According to r²SCAN, hexagonal ScTiB4 (P6/mmm) (spin-orbit: if heavy) has a r2SCAN electron-phonon resistivity at 300 K in the lowest-resistivity direction, including any SOC correction of 6.75 μΩ cm, a r2SCAN electrical resistivity anisotropy ratio (max/min, including any SOC correction) of 1.18, a phonon-limited resistivity at 77 K from the Ziman formula (r2SCAN, including any spin-orbit correction) of 0.16 μΩ cm, a (1/ρ)(dρ/dT) of the phonon-limited resistivity at 300 K in r2SCAN with any SOC correction of 0.561 % per K, a r2SCAN Drude scattering time τ of electrons at 300 K, including any SOC correction of 24.2 fs and a ħω_p (r2SCAN, incl. any SOC correction) of 5.33 eV.
According to r²SCAN, tetragonal ScZrN2 (P4/mmm) (spin-orbit: if heavy) has a r2SCAN electron-phonon resistivity at 300 K in the lowest-resistivity direction, including any SOC correction of 15.99 μΩ cm, a r2SCAN electrical resistivity anisotropy ratio (max/min, including any SOC correction) of 1.39, a phonon-limited resistivity at 77 K from the Ziman formula (r2SCAN, including any spin-orbit correction) of 1.34 μΩ cm, a (1/ρ)(dρ/dT) of the phonon-limited resistivity at 300 K in r2SCAN with any SOC correction of 0.448 % per K, a r2SCAN Drude scattering time τ of electrons at 300 K, including any SOC correction of 7.8 fs and a ħω_p (r2SCAN, incl. any SOC correction) of 5.95 eV.
According to r²SCAN, cubic Zr8N7 (Fm-3m) (spin-orbit: if heavy) has a r2SCAN electron-phonon resistivity at 300 K in the lowest-resistivity direction, including any SOC correction of 58.37 μΩ cm, a r2SCAN electrical resistivity anisotropy ratio (max/min, including any SOC correction) of 1.00, a phonon-limited resistivity at 77 K from the Ziman formula (r2SCAN, including any spin-orbit correction) of 5.36 μΩ cm, a (1/ρ)(dρ/dT) of the phonon-limited resistivity at 300 K in r2SCAN with any SOC correction of 0.428 % per K, a r2SCAN Drude scattering time τ of electrons at 300 K, including any SOC correction of 6.0 fs and a ħω_p (r2SCAN, incl. any SOC correction) of 3.73 eV.
According to r²SCAN, cubic V2MoRu (Fm-3m) (spin-orbit: if heavy) has a r2SCAN electron-phonon resistivity at 300 K in the lowest-resistivity direction, including any SOC correction of 15.26 μΩ cm, a r2SCAN electrical resistivity anisotropy ratio (max/min, including any SOC correction) of 1.00, a phonon-limited resistivity at 77 K from the Ziman formula (r2SCAN, including any spin-orbit correction) of 1.45 μΩ cm, a (1/ρ)(dρ/dT) of the phonon-limited resistivity at 300 K in r2SCAN with any SOC correction of 0.393 % per K, a r2SCAN Drude scattering time τ of electrons at 300 K, including any SOC correction of 20.0 fs and a ħω_p (r2SCAN, incl. any SOC correction) of 4.01 eV.
According to r²SCAN, hexagonal MgTiB4 (P6/mmm) (spin-orbit: if heavy) has a r2SCAN electron-phonon resistivity at 300 K in the lowest-resistivity direction, including any SOC correction of 6.26 μΩ cm, a r2SCAN electrical resistivity anisotropy ratio (max/min, including any SOC correction) of 1.15, a phonon-limited resistivity at 77 K from the Ziman formula (r2SCAN, including any spin-orbit correction) of 0.16 μΩ cm, a phonon-limited temperature coefficient of resistivity α (300 K) of 0.587 % per K, a r2SCAN Drude scattering time τ of electrons at 300 K, including any SOC correction of 35.6 fs and a ħω_p (r2SCAN, incl. any SOC correction) of 4.48 eV.
According to r²SCAN, tetragonal Cu8Al (I4/mmm) (spin-orbit: if heavy) has a r2SCAN electron-phonon resistivity at 300 K in the lowest-resistivity direction, including any SOC correction of 3.10 μΩ cm, a r2SCAN electrical resistivity anisotropy ratio (max/min, including any SOC correction) of 1.10, an electron-phonon resistivity at 77 K in the Ziman approximation of 0.50 μΩ cm, a (1/ρ)(dρ/dT) of the phonon-limited resistivity at 300 K in r2SCAN with any SOC correction of 0.365 % per K, a r2SCAN Drude scattering time τ of electrons at 300 K, including any SOC correction of 21.9 fs and a ħω_p (r2SCAN, incl. any SOC correction) of 8.24 eV.
According to r²SCAN, Mg2InN (P-3m1) (spin-orbit: if heavy) has a r2SCAN electron-phonon resistivity at 300 K in the lowest-resistivity direction, including any SOC correction of 17.01 μΩ cm, a r2SCAN electrical resistivity anisotropy ratio (max/min, including any SOC correction) of 4.41, a phonon-limited resistivity at 77 K from the Ziman formula (r2SCAN, including any spin-orbit correction) of 4.82 μΩ cm, a (1/ρ)(dρ/dT) of the phonon-limited resistivity at 300 K in r2SCAN with any SOC correction of 0.351 % per K, a r2SCAN Drude scattering time τ of electrons at 300 K, including any SOC correction of 6.6 fs and a ħω_p (r2SCAN, incl. any SOC correction) of 5.68 eV.
At the r²SCAN level, trigonal Ca4YScN4 (P-3m1) (spin-orbit: if heavy) shows a r2SCAN electron-phonon resistivity at 300 K in the lowest-resistivity direction, including any SOC correction of 5.24 μΩ cm, a r2SCAN electrical resistivity anisotropy ratio (max/min, including any SOC correction) of 110.43, a phonon-limited resistivity at 77 K from the Ziman formula (r2SCAN, including any spin-orbit correction) of 0.61 μΩ cm, a (1/ρ)(dρ/dT) of the phonon-limited resistivity at 300 K in r2SCAN with any SOC correction of 0.426 % per K, a r2SCAN Drude scattering time τ of electrons at 300 K, including any SOC correction of 102.6 fs and a ħω_p (r2SCAN, incl. any SOC correction) of 2.47 eV.